Simulation summary

1. LuVO3 (#74): GGA-PBE (remark: doubtful: it includes the strain energy of another functional's geometry) formation energy -2.81 eV per atom
2. ZnSnGe2O4 (#8): SevenNet-l3i5 (machine-learned potential) (remark: doubtful: it includes the strain energy of another functional's geometry) formation energy -1.05 eV per atom
3. PbSnPBi (#160): PET-MAD-S 1.6 (machine-learned potential) (remark: doubtful: it relaxed to a cell whose proportions differ from the given one's by over 8%) formation energy 0.25 eV per atom
4. Ti3Ru2Al3 (#25): PET-OMat-S (machine-learned potential) formation energy -0.49 eV per atom
5. Cs2LuTa2O8 (P4/mmm): SevenNet-0 (machine-learned potential) formation energy -2.52 eV per atom
6. CdSiAs2 (R3m): GGA-PBEsol formation energy 0.07 eV per atom; vs lab value: CdSiAs2 (I-42d): formation enthalpy = -74.5 kJ/mol
7. Eu2OI2 (#72): PBE+U formation energy -2.42 eV per atom
8. Li3In2CoO6 (#12): r²SCAN formation energy -1.88 eV per atom
9. Sc2AsN (#8): GGA-PBE (remark: doubtful: it includes the strain energy of another functional's geometry) formation energy -1.32 eV per atom
10. Ge2S3Se (#156): rVV10 formation energy -0.24 eV per atom
11. ZnPbS2 (#99): SCAN (remark: doubtful: it includes the strain energy of another functional's geometry) formation energy -0.44 eV per atom
12. SnH4 (Cmcm): GGA-PBE (remark: doubtful: it includes the strain energy of another functional's geometry) formation energy 0.21 eV per atom
13. Ti3Ni3GeSi2 (#174): BLYP (remark: doubtful: it includes the strain energy of another functional's geometry) formation energy -0.59 eV per atom
14. Ge3Sn (#115): PET-OMat-S (machine-learned potential) formation energy 0.04 eV per atom
15. Fe5Co3Pt2 (P4/mmm): MS2 (remark: doubtful: it includes the strain energy of another functional's geometry) formation energy -0.21 eV per atom
16. tin monoxide (#31): rev-vdW-DF2 formation energy -1.37 eV per atom; vs lab value: SnO (P4/nmm): formation enthalpy = -68.4 kcal/mol (single crystal, 298 K)
17. Y4AgHg2In (#166): MACE-MPA-0 (machine-learned potential) formation energy -0.47 eV per atom
18. GeSi5N8 (#6): PET-OMat-S+D3(BJ) (machine-learned potential) formation energy -1.09 eV per atom
19. MoSn2 (#139): GGA-PBE formation energy 0.13 eV per atom
20. CdMg3S4 (#156): GGA-PBE formation energy -1.24 eV per atom
21. Ta3Co8Al (C2/m): PW91 (remark: doubtful: it includes the strain energy of another functional's geometry) formation energy -0.31 eV per atom
22. InGa3P3As (P3m1): GGA-PBEsol formation energy -0.30 eV per atom
23. TiN2S6 (#43): GGA-PBEsol formation energy -0.02 eV per atom
24. CdF2, sheet: PET-MAD-S 1.6 (machine-learned potential) formation energy -2.36 eV per atom